Computed values

Formula & Space group & System & Method & Remark & Result \\
\hline
wurtzite AlN & P63mc, no. 186 & S_N–V_Al complex, charge -1, spin 1/2, about C1 symmetry, nucleus: N with 3 Al at 1.87 to 1.89 Å, with the most spin & HSE06 & - & ¹⁴N Fermi contact hyperfine constant 30.4 MHz; nitrogen-14 anisotropic hyperfine parameter (A∥ − a)/2 37.6 MHz; C_Q(¹⁴N) 5.40 MHz; EFG asymmetry (V_xx − V_yy)/V_zz 0.04; integrated spin magnetization in the atom's Voronoi volume 0.823 electrons; s contribution to the site's PAW-sphere spin magnetisation 0.021 electrons \\
β-Si3N4 & - & Mg_Si–O_i complex, charge -1, spin 1/2, about Cs symmetry, nucleus: N with 3 Si at 1.74 Å, 2.97 Å from the atom with the most spin & PBEsol on HSE06 geometries & - & ¹⁴N Fermi contact hyperfine constant 0.48 MHz; nitrogen-14 anisotropic hyperfine parameter (A∥ − a)/2 1.29 MHz; C_Q(¹⁴N) -2.22 MHz; integrated spin magnetization in the atom's Voronoi volume 0.022 electrons \\
wurtzite GaN & - & Mn_Ga–V_N complex, charge -1, spin 2, about C1 symmetry, nucleus: N with 4 Ga at 1.92 to 1.96 Å, 3.64 Å from the atom with the most spin & PBEsol on HSE06 geometries & may be spin-contaminated & ¹⁴N Fermi contact hyperfine constant -2.80 MHz; nitrogen-14 anisotropic hyperfine parameter (A∥ − a)/2 -0.11 MHz; C_Q(¹⁴N) -0.19 MHz; integrated spin magnetization in the atom's Voronoi volume -0.012 electrons \\
cubic BN & - & point defect B_N, charge +3, spin 1/2, about C1 symmetry, nucleus: N with 4 B at 1.48 to 1.58 Å, 2.69 Å from the atom with the most spin & HSE06 & this charge is never the stable one & ¹⁴N Fermi contact hyperfine constant 4.46 MHz; nitrogen-14 anisotropic hyperfine parameter (A∥ − a)/2 2.08 MHz; C_Q(¹⁴N) 0.29 MHz; EFG asymmetry (V_xx − V_yy)/V_zz 0.89; integrated spin magnetization in the atom's Voronoi volume 0.031 electrons; s contribution to the site's PAW-sphere spin magnetisation 0.002 electrons \\